DFT results

1. orthorhombic BeSiN2 (space group Pna21), (100) surface, 5.0 Å film: r2SCAN computed energy gap 3.43 eV
2. ordered Ta₀.₇₅Nb₀.₂₅Mo (space group No. 123), substitutional vanadium on the Nb site, 1 in 4: r2SCAN substitutional energy 0.28 eV
3. Mg14InBi (space group P-6m2), Ca substituting for Mg (next to 1 Bi, 1 In and 10 Mg), 1 in 42: AM05 density of states within about 0.4 eV of the Fermi energy 0.437 states/eV per atom
4. rubidium scandium oxide RbScO₂ (space group No. 122), (110) face, 4.2 Å film: HSE06 ionization potential (IP) 5.08 eV